DFT results

TiNbAlC (space group P6̄m2, hexagonal), (112̄0) face, 6.1 Å film
functional: PBE
remark: doubtful: it includes the strain energy of another functional's geometry
surface energy: 2.6 J m-2

In2GaAl2Sb5 (space group Cm)
functional: PBEsol
enthalpy of formation: -0.1 eV per atom

iron (Fe) (space group I4/mmm, tetragonal), neutral lattice vacancy, 32-atom cell, from the pure elements
functional: PET-OMat-S (machine-learned potential)
remark: doubtful
E_form: 1.9 eV
expt.: Fe (bcc, Im-3m): vacancy formation energy 1.54 eV (paramagnetic)

MgCd4Se3Te2 (space group Cm)
functional: r2SCAN
unit-cell parameter a: 14.70 angstrom
lattice parameter b: 4.444 angstrom
lattice parameter c: 10.87 angstrom

rock-salt ZrN (space group Fm-3m), (110) surface, 9.6 Å film
functional: WC
remark: doubtful: it includes the strain energy of another functional's geometry
surface energy: 2.8 J m-2

Al₄PAs₃ (space group Pmm2, orthorhombic), aluminum-site cadmium (next to 4 As), 1 in 16
functional: PBEsol+D3(BJ)
remark: doubtful: it includes the strain energy of another functional's geometry
substitution energy E_sub: 1.7 eV

InGaSb₂ (space group P3m1, trigonal), (112̄0) face, 6.7 Å film
functional: PBE
VBM depth below vacuum: 4.7 eV

HfZrO4 (space group I-4m2), (100) surface, 6.0 Å film
functional: PBE
calculated direct band gap: 3.886 eV

YSc₂AlN₄ (space group Cm, monoclinic)
functional: PBEsol
polycrystalline shear modulus in the Voigt-Reuss-Hill approximation: 122.2 GPa
VRH-averaged elastic modulus E: 300.2 GPa
Poisson's ratio (Hill): 0.228
longitudinal sound velocity vl (polycrystalline): 8.527 km/s
shear sound speed (polycrystalline): 5.062 km/s

trigonal tellurium (space group P3₁21, trigonal), (0001) face, 6.0 Å film
functional: HSE06
calculated electronic band gap: 0.7 eV
expt.: bulk Te (hexagonal, P3121): band gap 0.33 eV

Hf2Ge (space group I4/mcm)
functional: PBEsol
D(E) averaged from about 0.4 eV below to about 0.4 eV above EF: 0.458 states/eV per atom

TiPtSi2 (space group Pmn21), (100) surface, 4.0 Å film
functional: PBE
D(E) averaged from about 0.2 eV below to about 0.2 eV above EF: 0.602 states/eV per atom

Cd₃SSe₂ (space group Immm, orthorhombic), (001) face, 11.8 Å film
functional: HSE06
calculated direct band gap: 0.551 eV

TiPtSe₂STe, two-dimensional crystal
functional: PBE
E_mix (reference: TiPtSe₃Te and TiPtS₃Te sheets of the same type): -3.085 meV per atom

BaSrBiSb₅ (space group P4/mmm, tetragonal)
functional: MACE-MPA-0 (machine-learned potential)
polycrystalline shear modulus in the Voigt-Reuss-Hill approximation: 9.59 GPa
VRH-averaged elastic modulus E: 26.80 GPa
elastic modulus C11: 54.93 GPa
elastic modulus C12: 38.45 GPa
elastic modulus C13: 38.35 GPa
elastic modulus C33: 52.61 GPa

RuCuAl4 (space group P4/mmm), (101) surface, 13.4 Å film
functional: PBE
work function: 4.3 eV